Computed values

Q: What does PBEsol on HSE06 geometries give for the (Si(Ga)–Mn(Ga)) defect complex in α-GaN (charge 0, spin 5/2, about Cs symmetry, nucleus: Ga with 4 N at 1.91 to 1.96 Å, 3.2 Å from the atom with the most spin, mean of 2 alike)?
A: The ⁶⁹Ga nuclear quadrupole coupling eQV_zz/h is -9.75 MHz and the site spin magnetisation (Voronoi-cell integration) is 0.013 electrons.

Task: estimate the rev-vdW-DF2 result for an ordered monolayer of the phosphonic acid C6H6F9O3P (R-PO(OH)2 → RPO3H* + ½ H2, R = 1H,1H,2H,2H-perfluorohexyl) on bare Ir(111) (2.62 molecules per nm², 1 per cell) (remark: this kind of calculation missed its lab check).
Answer: SAM thickness (uncoated surface's top atom to molecules' top atom, H atoms excluded) 8.9 Å

Task: estimate the r²SCAN result for F on Te's site next to a vacancy of Cd in zinc-blende CdTe (F-43m) (charge +1, Cs symmetry) (remark: the structure may be metastable in r2SCAN).
Answer: average F–Cd bond length (2 bonds of the defect F, 64-site supercell, single k-point) 2.191 Å and net μ_spin 0 μ_B

Q: What does r²SCAN+rVV10 give for the band of the symmetric N-H stretch of hydrogen-bonded NH2 bonded to Si (2 modes per cell) at the reacting site before the step N-H* + SiMe3(NMe2) → N-SiMe3* + HNMe2 on β-Si₃N₄(101̄0) surface terminated with 4.5 NH₂ and 4.5 NH per nm² (1.3 nm² cell) (remark: not checked against measurements)?
A: The IR band intensity per simulation cell (electric field along the surface normal) is 4.9 km/mol.

Task: estimate the r²SCAN molecular dynamics result for the recoil ejection of HfCl4 from the surface of initially bare amorphous HfO2, then modified (O replaced by 2 Cl: 2.5 per nm²) (kick along the outward normal to the group HfCl4 as a whole with ligands that it shared with its neighbours, which has 2 Hf-O and 4 Cl-Hf bonds to the surface and whose Hf lies 2.38 Å below the highest atom, 1.19 nm² cell at 0 K, one trajectory after a recoil of 12.88 eV) (remark: may be off, as the trajectory didn't conserve energy well; a learned potential made the glass).
Answer: potential energy change at 20.04 fs 2.16 eV, potential energy change at 41.04 fs 4.63 eV, potential energy change at 71.04 fs 7.10 eV, potential energy change at 107.04 fs 8.56 eV, potential energy change at 155.04 fs 10.06 eV and potential energy change at 215.04 fs 9.51 eV

Task: estimate the r²SCAN+rVV10 result for the reaction Si-O + H2S → Si-SH + H-O of one molecule with one Si-O bond in HfSiO₄ with an amorphous structure (at one 1.66 Å bond picked as typical, with the attacked Si bonded to 4 O, and the leaving O to 1 Si and 2 Hf at angles of 100° and 101° to the bond) (remark: this method missed its lab check on reaction energies; a learned potential made the glass; other bonds change too; the search is unsure in glasses with a metal).
Answer: free energy change of the reaction at 25 °C with every gaseous species at 1 bar 2.05 eV, free energy change of the reaction at 400 °C with every gaseous species at 1 bar 2.68 eV and free energy change of the reaction at 900 °C with every gaseous species at 1 bar 3.48 eV

Task: estimate the r²SCAN ΔSCF result for the (Si(Al)–Hf(Al)) defect complex in α-Al₂O₃ (charge 0, atom: Hf with 6 O at 2.02 to 2.17 Å and 1 Si at 2.52 Å, part of the defect) (remark: such values missed their lab check, which had only other elements; the frozen core may make Hf's shifts 10 to 20% too large).
Answer: Hf 4f BE shift referenced to the hafnium-on-aluminum defect with charge +1 -2.29 eV, initial-state contribution to the Hf 4f core-level shift relative to substitutional Hf on the Al site in charge state +1 -2.00 eV and final-state component of the Hf 4f CLS (vs. Hf_Al with q = +1) -0.29 eV

Task: estimate the HSE06-D3//r²SCAN+rVV10 result for Zr(NEtMe)4 adsorbed on Si0.5Ge0.5(100), with OH on each dimer's Si and H on its Ge, on alternate sides of the row (coverage 0.41 per nm², reacted: ZrC12H33N4 (with H from the surface, on O)) (remark: not checked against measurements; one random arrangement of the alloy; other products may be lower).
Answer: adsorption energy of the reacted state relative to the gas-phase molecule (negative if exothermic) -2.43 eV

Task: estimate the HSE result for Ni(Zn) in wurtzite ZnO (charge 0, spin 1, about Cs symmetry, nucleus: Ni with 4 O at 1.96 to 1.99 Å, part of the defect and with the most spin) (remark: transition-metal guests' couplings missed their lab check; much of the isotropic part may be the PAW potential's error; the orbital term is left out, and may be large).
Answer: ⁶¹Ni A-tensor principal value (smallest in magnitude) 46.1 MHz, nickel-61 hyperfine interaction tensor eigenvalue of second-largest magnitude 50.9 MHz, ⁶¹Ni A-tensor principal value of greatest magnitude 82.1 MHz and core-polarization component of the isotropic ⁶¹Ni HFCC 88.0 MHz

Task: estimate the HSE06 on r²SCAN geometries result for a Ga atom (neighbours O at 1.79, 1.88 and 1.90 Å; nearest metal Ga at 2.96 Å; 2.49 Å from the defect) with the most spin in its sphere at an O vacancy holding one H (charge 0; as H on metal; the missing O was bonded to 4 Ga; nearest metals Ga at 1.9 Å, Ga at 2.1 Å, Ga at 2.5 Å, Ga at 2.5 Å and Ga at 2.6 Å) in amorphous In-Ga mixed oxide with a molar In-to-Ga ratio of 1:5 (remark: not checked against measurements; a learned potential made the glass; it may ionize in a larger cell; this method's Ga and In couplings were 30 to 70% too small in two measured radicals; the isotropic part lacks core polarization; this form is never the stable one in HSE06).
Answer: ⁶⁹Ga isotropic hyperfine coupling constant 2599 MHz, smallest-magnitude principal value of the ⁶⁹Ga hyperfine tensor 2520 MHz, ⁶⁹Ga hyperfine tensor eigenvalue of second-largest magnitude 2523 MHz and largest-magnitude principal value of the ⁶⁹Ga hyperfine tensor 2755 MHz

Task: estimate the LAK on r²SCAN geometries result for SiGe (F-43m) with Be on 1.56% of the Si sites (3.7×10²⁰ cm⁻³) (ordered alloy, periodic array of neutral dopants, at the undoped r2SCAN lattice, no spin-orbit coupling) (remark: not checked against measurements).
Answer: VBM energy of the doped crystal relative to the pristine VBM, after alignment at the host cores 0.128 eV, VBM spectral weight 91 %, proportion of the VBM wavefunction residing on Be 2.8 %, CBM shift upon doping, with host-core alignment 0.048 eV, spectral weight retained by the conduction band edge 99 % and Be character at the bottom of the conduction band 0.2 %

Q: What does LAK with a full core hole on r²SCAN geometries give for an O atom (neighbours Ga at 1.85 Å (which has 4 O), Ga at 1.98 Å (5 O), In at 2.25 Å (5 O); 2.39 Å from the defect) at an O vacancy (charge +2; the missing O was bonded to 2 Ga and 1 Zn; nearest metals Zn at 2.1 Å, Ga at 2.4 Å, Zn at 2.9 Å, Ga at 2.9 Å and In at 3.1 Å) in amorphous InGaZnO4 (1 eV broadening, energy scale calibrated to ZnO's measured peak) (remark: such values missed their lab check; a learned potential made the glass)?
A: The photon energy at which the O K-edge absorption cross section first reaches 0.25 Mb is 531.87 eV, the centre of gravity of the oxygen K-edge X-ray absorption spectrum over 528–548 eV is 538.25 eV, the oxygen K-edge absorption peak energy (1st of 3 peaks) is 533.4 eV, the O K-edge absorption peak energy (2nd of 3 peaks) is 537.8 eV and the O K-edge absorption peak energy (3rd of 3 peaks) is 542.9 eV.

Q: What does HSE06 ΔSCF on r²SCAN+rVV10 geometries give for a C atom (in C8H25HfN4; bonded to 3 H and N; one of 8 alike) of reacted Hf(NMe2)4 (turned into C8H25HfN4 (with H from the slab, on In and O)) on hydroxylated bixbyite In2O3(111), with 3.4 bridging OH per nm² (coverage 0.56 per nm²) (remark: not checked against measurements; other products may be lower)?
A: The C 1s binding-energy shift relative to gas-phase Hf(NMe2)4 (C bonded to 3 H and N), averaged over 8 atoms of this kind is -1.13 eV.

Q: What does rev-vdW-DF2 give for SiHCl₃* → SiHCl₂* + Cl*, Ni/Si-terminated NiSi(111), 1.9 acac nm⁻² precoverage (1.54 nm² cell, acac: acetylacetonate) (remark: this method missed its lab check on clean surfaces' barriers; the path may rise further; only an estimate, as no saddle converged)?
A: The forward barrier Ea,fwd, referenced to the adsorbed reactant is 0.40 eV, the Ea,rev (from separately adsorbed products) is 1.58 eV and the TS energy vs. gas-phase reactant is -0.08 eV.

Q: What does LAK on r²SCAN geometries give for an In atom (bonded to 6 O; to 5 O without the defect; 3.88 Å from the defect) at an O vacancy (charge 0; the missing O was bonded to 2 In and 1 Ga; nearest metals In at 1.5 Å, In at 1.8 Å, Ga at 2.2 Å, In at 3.6 Å and Ga at 3.7 Å) in amorphous In-Ga-Zn oxide (In:Ga:Zn = 3:2:1) (remark: such values missed their lab check, which had only other elements; a learned potential made the glass; the structure isn't a minimum in HSE06)?
A: The ¹¹⁵In quadrupolar coupling constant C_Q is 233 MHz.

Task: estimate the rev-vdW-DF2 result for O adsorbed on Si/Ti-terminated Ti₅Si₃(0001) (2.1 O atoms/nm², most stable site) (remark: this method missed its lab check on pure metals).
Answer: adsorption energy Ead of oxygen with μ_O = E(H₂O) − E(H₂) (gas-phase molecules, Ead < 0 exothermic) -3.20 eV

Q: What does PBEsol ΔSCF on r²SCAN+rVV10 geometries give for a surface Ti atom (bonded to 5 N, and to O of the adsorbate; 0.2 Å above the adsorbate-free surface's top heavy atom) beside the adsorbed product of the step MeOH → OMe* + H* (MeOH dissociates at a bond to H) on clean (100)-oriented TiN surface (coverage 0.86 per nm²) (remark: its lab check passed, but had no case like this; the program warned about the relaxation's electronic state; its calibration, in a metal, may not carry over; the product may have lower forms)?
A: The Ti 2p3/2 core-level binding energy relative to EF (calibrated against one experimental peak) is 455.50 eV.

Task: estimate the rev-vdW-DF2//r²SCAN+rVV10 result for the reaction HBr(g) → Br(surface) + 1/2 H2(g) on W(110) surface carrying 3.5 adsorbed bromine atoms per nm², with no termination before adsorption (0.85 nm² cell) (remark: r2SCAN+rVV10 missed its lab check).
Answer: ΔEr averaged over coverage from 0 to this value -2.20 eV

Q: What does rev-vdW-DF2//r²SCAN+rVV10 give for the reaction O-Mg(C5H5)* + H2O2 → O-Mg(OOH)* + CpH (co-reactant's ligand exchange; following O-H* + MgCp2 → O-Mg(C5H5)* + CpH; the grafted Mg is bonded to one O and one OH of the surface) on α-cristobalite SiO2(101) with 4.9 single silanols per nm² (1.63 nm² cell) (remark: not checked against measurements)?
A: The energy of adsorption of the unreacted species (exothermic taken as negative) is -0.85 eV, the E(separated products) − E(separated reactants) is -0.30 eV, the reaction energy ΔE from non-interacting reactants to adsorbed products, desorption not included is -0.96 eV and the desorption energy of the gas-phase product is 0.66 eV.

Q: What does r²SCAN+rVV10 give for the reaction Hf* + 4 F* + 4 HNMe2(g) → Hf vacancy + Hf(NMe2)4(g) + 4 HF(g) at a top Hf atom (originally bonded to 6 F) on amorphous HfOF2 (1.39 nm² cell) (remark: this method missed its lab check on which materials etch; one site of one small amorphous model)?
A: The total reaction energy per atom removed is 7.73 eV.

Q: What does ωB97M-V/C-PCM//B3LYP-D4 give for aqueous hydrolysis, with H₃PO₄ assisting, of the Si-O bond joining Si(CH₂Cl)(CH₃)₂ and OSiH₃ in a silylated-oxide or low-k-film cluster model (3 further explicit waters, etchant at 1 mol/L, direct path with no adduct) (remark: this method missed its lab check)?
A: The free energy of the pre-reaction complex with respect to the isolated reactants at 25 °C is 30.0 kJ mol⁻¹, the activation free energy with respect to the isolated reactants at 25 °C (Si–O scission with new Si–O bond formation and 4 H transfers) is 118.5 kJ mol⁻¹ and the Gibbs free energy of the product complex relative to the separated reactants at 25 °C is 39.8 kJ mol⁻¹.

Task: estimate the PBE0-D3(BJ) on r²SCAN+rVV10 geometries result for one Xe atom in GeS₂ with an amorphous structure (at one cell's lowest site, centred 2.87 Å from the nearest atom of the undisturbed glass, closest contact Xe to S 3.55 Å) (remark: not checked against measurements; a learned potential made the glass).
Answer: incorporation energy relative to the isolated gas species (negative if bound) -0.16 eV

Task: estimate the PBEsol on r²SCAN geometries result for Cd(Si) in Pd₂Si (P6̄2m, hexagonal) (the lowest of the inequivalent sites, rich limits set by the pure elements or spontaneous vacancies, ignoring other compounds) (remark: not checked against measurements).
Answer: defect formation energy of dissolved Cd, Pd-rich chemical potentials, bulk Cd reference -0.86 eV and defect formation energy of dissolved Cd, Si-rich chemical potentials, bulk Cd reference 1.43 eV

Task: estimate the rev-vdW-DF2 result for SiH₃N(CH₃)₂ on the CH₂CHCH₂-modified NiSi₂(111) slab (silicon termination, initial CH₂CHCH₂ surface density 5.2 per nm²) (1.15 nm² cell) (remark: this method missed its lab check on clean surfaces; the surface itself rearranges; the layer has a lower arrangement that the search missed; the search may have missed a lower arrangement of the layer; it binds differently on the clean surface).
Answer: change in adsorption energy relative to the clean surface (positive = weaker binding) 0.42 eV

Task: estimate the DD-r²SCAN result for Bi(Sn) in rutile SnO₂ (P4₂/mnm, tetragonal) (net spin 1 μB at charge 0 and 0 μB at charge -1) (remark: such values missed their lab check).
Answer: E_rel (q = 0, from the q = -1 geometry) 0.85 eV, mean number of phonons emitted (Huang–Rhys factor) on relaxing in charge state 0 from the charge -1 geometry 14, energy of the effective phonon mode at charge 0, 1D configuration coordinate for the 0/-1 transition 53 meV, E_rel (q = -1, from the q = 0 geometry) 0.83 eV, mean number of phonons emitted (Huang–Rhys factor) on relaxing in charge state -1 from the charge 0 geometry 14 and energy of the effective phonon mode at charge -1, 1D configuration coordinate for the 0/-1 transition 52 meV

Q: What does HSE give for Pd on B's site in zinc-blende BP (F-43m) (remark: less sure for a partly filled d or f shell; a charge may not be stable)?
A: The (2+/+) defect level above the top of the valence band is 0.00 eV and the (2+/+) defect level below the bottom of the conduction band is 1.96 eV.

Task: estimate the r²SCAN result for the (Si(Y)–N(O)) defect complex in bixbyite Y₂O₃ (charge +4, C1 symmetry, local vibrational mode: the 6th highest of 6, shared by the defect's N and Si).
Answer: mode kinetic energy fraction on the defect N 0.42, modal KE fraction (O neighbour, 1.48 Å from defect N) 0.20, mode kinetic energy fraction on the defect Si 0.16, modal KE fraction (O neighbour, 1.65 Å from defect Si) 0.05, modal KE fraction (O neighbour, 1.62 Å from defect Si) 0.03 and modal KE fraction (O neighbour, 1.46 Å from defect N) 0.02

Q: What does HSE06 on r²SCAN geometries give for an O atom (bonded to 2 In, 1 Ga and 1 Zn; 3.15 Å from the defect) at interstitial H (charge -1; as a hydroxyl; nearest metals Ga at 2.4 Å, Ga at 2.6 Å, Zn at 2.7 Å, Ga at 2.8 Å and In at 3.0 Å) in amorphous multicomponent oxide with In, Ga and Zn cations in a mole ratio of 1:4:1 (remark: such values missed their lab check; a learned potential made the glass; it may ionize in a larger cell; metals trap two of the electrons, and in HSE06 such forms are almost never as stable as charge +1)?
A: The ¹⁷O QCC (C_Q) is -3.51 MHz.

Task: estimate the BEEF-vdW on rev-vdW-DF2 geometries result for an ordered monolayer of the carboxylic acid C8H8O2 (R-COOH → RCOO* + ½ H2, R = benzyl) on pristine (111) facet of Au (3.43 molecules per nm², 1 per cell) (remark: not checked against measurements; without the herringbone reconstruction).
Answer: grafting energy per molecule from the vapour onto the ungrafted surface (favourable when negative) 0.15 eV and φ (uncoated substrate) 5.35 eV

Q: What does r²SCAN+rVV10 give for a short-circuited Ni(001)/Hf₀.₅Zr₀.₅O₂(100)/Ni(001) capacitor with a tetragonal (P42/nmc) film (8 cation planes thick, ordered alloy, clamped to the polar phase's lattice, pseudocubic indices, fourfold axis in the plane along the polar phase's long axis, fcc Ni strained to fit the film, abrupt single-domain model) (remark: not checked against measurements)?
A: The electric field across the film thickness (magnitude) is 0.0 MV/cm.

Task: estimate the optB88-vdW//rev-vdW-DF2 result for HCHO* → HCO* + H* on Ru(0001) precovered with 5.9 CH₃/nm² (1.02 nm² cell) (remark: the same calculation in rev-vdW-DF2 missed its lab check on clean surfaces' barriers).
Answer: forward barrier Ea,fwd, referenced to the adsorbed reactant 0.14 eV and change in transition-state energy from the clean surface, with both energies relative to the gas 0.05 eV

Task: estimate the r²SCAN + Boltzmann transport result for LiIr₃ (Imm2, orthorhombic) (remark: this method missed its lab check).
Answer: phonon-limited electrical resistivity along a at 673 K 21.6 μΩ-cm, electron-phonon resistivity at 673 K along [010] 55.4 μΩ-cm, electrical resistivity due to phonon scattering at 673 K, current along c 40.7 μΩ-cm and ρph,avg at 673 K (average over directions) 33.7 μΩ-cm